r2SCAN run on trigonal ThRuI (P-3m1) finished: heat of formation = -0.87 eV atom⁻¹